monoclinic HfO2, Nb-F pair (Nb_Hf–F_O), charge +1, spin 1/2, on the O site with 3 Hf at a mean 2.08 Å, about C1 symmetry, nucleus: Hf with 7 O at 2.04 to 2.28 Å, 3.47 Å from the atom with the most spin by HSE06 (remark: hardly checked against measurements for such a metal; the isotropic part lacks core polarization) → ¹⁷⁷Hf A-tensor eigenvalue of smallest magnitude 7.15 MHz, ¹⁷⁷Hf principal hyperfine coupling constant (middle by magnitude) 7.61 MHz, ¹⁷⁷Hf principal hyperfine coupling constant (largest in magnitude) 8.37 MHz